Calculated properties

RbLiZnO2 (space group I-4m2); TASK; calculated minimum direct band gap 4.176 eV
rocksalt rubidium chloride (space group Fm-3m, cubic); BLYP; calculated minimum direct band gap 4.713 eV; vs observed: band gap 8.2 eV (NaCl type)
Cs3AgMoWO8 (space group P3m1, trigonal); DD-RSH-CAM; calculated minimum direct band gap 7.967 eV
Ga2AlP3 (gallium aluminum phosphide) (space group P3m1, trigonal); DFT-PBEsol; calculated minimum direct band gap 1.878 eV
MgZn2S3 (magnesium zinc sulfide) (space group P3m1, trigonal); HSE12; calculated minimum direct band gap 3.931 eV
Al5P4Sb (space group Imm2, orthorhombic); r2SCANh; calculated minimum direct band gap 1.299 eV
InGaB3P5 (space group Cm, monoclinic), using the InGaB3As5 cell parameters; DFT (LDA); calculated minimum direct band gap 0.616 eV
SrMn2Sb2 (strontium manganese antimonide) (space group I4/mmm, tetragonal), 0.5 GPa; DFT-HSE06; calculated minimum direct band gap 1.264 eV; largest atomic spin magnetic moment 4.480 μB
Ga3AlNAs3 (space group Pmm2, orthorhombic); HISS; calculated minimum direct band gap 1.231 eV
CsBaCl3 (cesium barium chloride) (space group P4/mbm, tetragonal), using the CsSrCl3 cell parameters; DFT-HSE06; calculated minimum direct band gap 6.553 eV
Cs6AgAuO2 (cesium silver gold oxide) (space group P-6m2, hexagonal); DFT-HSE06; calculated minimum direct band gap 2.303 eV
Ruddlesden-Popper Ba2ZrO4, 6 GPa; B3LYP; calculated minimum direct band gap 5.207 eV